First-principles data

[r2SCAN with independent particles and HSE06's gap, at 532 nm] monoclinic Sr5W3O14 (Cc), gap: HSE06, wavelength: 532, thickness: 500: refractive index at 532 nm, if that lies below the direct gap = 2.10, birefringence at 532 nm, if that lies below the direct gap = 0.074